First-principles data

crystal; space group; case; method; remark; surface energy per unit area [J/m2]; experiment
trigonal lead tin selenide Pb2SnSe3; No. 164; (11-20) surface, 6.4 Å thick layer; revTPSS; doubtful: it includes the strain energy of another functional's geometry; 0.53; -
orthorhombic platinum nickel silicide PtNiSi2; No. 26; (010) surface, 17.3 Å thick layer; PBE; doubtful: it includes the strain energy of another functional's geometry; 1.97; -
YSc5N6; C2/m; (100) surface, 9.7 Å film; PBE; -; 2.58; -
monoclinic gallium aluminum arsenide GaAlAs2; No. 8; (010) surface, 8.0 Å thick layer; PET-MAD-S 1.6+D3(BJ) (machine-learned potential); -; 0.83; -
cubic ruthenium cobalt zinc germanide RuCoZnGe; No. 216; (110) surface, 4.1 Å thick layer; MACE-MPA-0 (machine-learned potential); -; 1.33; -
orthorhombic scandium indium nitride Sc3In2N5; No. 71; (010) surface, 9.1 Å thick layer; RPBE; doubtful: it includes the strain energy of another functional's geometry; 0.63; -
monoclinic Pt2GeSi; No. 14; (001) surface, 7.3 Å thick layer; PET-OMAD-S (machine-learned potential); -; 1.48; -
L10 NiFe; P4/mmm; (110) surface, 8.7 Å film; MEAM (force field); -; 2.09; -
rutile VO2; P42/mnm; (001) surface, 7.0 Å film; PBEsol; -; 1.45; -
Sc3InAlN5; I4mm; (110) surface, 4.5 Å film; PET-MAD-S 1.6 (machine-learned potential); -; 1.17; -
BeGeAs2; R3m; (11-20) surface, 5.7 Å film; PBE+D3(BJ); doubtful: it includes the strain energy of another functional's geometry; 1.01; -
orthorhombic NbW2Mo2 intermetallic; No. 42; (010) surface, 9.0 Å thick layer; AM05; doubtful: it includes the strain energy of another functional's geometry; 3.32; -
tetragonal calcium palladium germanide CaPd2Ge2; No. 139; (100) surface, 8.7 Å thick layer; MACE-MPA-0 (machine-learned potential); -; 0.88; -
příbramite (CuSbSe2); -; (010) surface, 8.1 Å thick layer; PBE; -; 0.17; -
B1 InN; -; (001) surface, 7.1 Å thick layer; PW91; doubtful: it includes the strain energy of another functional's geometry; 0.74; -
zinc-blende InAs; F-43m; (110) surface, 12.9 Å film; MACE-MPA-0 (machine-learned potential); -; 0.47; surface energy = 0.43 J/m² (single crystal, (110) face, indentation)
orthorhombic indium gallium aluminum arsenide InGaAlAs3; No. 44; (010) surface, 4.1 Å thick layer; PET-OMAD-S+D3(BJ) (machine-learned potential); -; 0.79; -
Ge2Sb2Te5; Cm; (010) surface, 6.1 Å film; PBEsol; doubtful: it includes the strain energy of another functional's geometry; 0.21; -
hcp Cu; No. 194; (11-20) surface, 3.8 Å thick layer; PBEsol; doubtful: it includes the strain energy of another functional's geometry; 2.19; Cu (Fm-3m): mean surface energy = 1.65 J/m² (solid-vapour)
orthorhombic MnCoPd2 intermetallic; No. 47; (110) surface, 4.4 Å thick layer; MACE-MPA-0 (machine-learned potential); -; 1.45; -
rhombohedral potassium scandium oxide KScO2; No. 166; (11-20) surface, 9.6 Å thick layer; SevenNet-l3i5 (machine-learned potential); -; 0.81; -
GeCo; Pm-3m; (110) surface, 10.4 Å film; LDA; doubtful: it includes the strain energy of another functional's geometry; 1.02; -
rock-salt LaP; No. 225; (001) surface, 12.0 Å thick layer; MACE-MPA-0 (machine-learned potential); -; 0.62; -
cubic potassium iodide KI; No. 225; (001) surface, 14.0 Å thick layer; SCAN; doubtful: it includes the strain energy of another functional's geometry; 0.11; surface energy = 0.139 J/m² ((001) face, extrapolated to 0 K, cleavage or contact angle)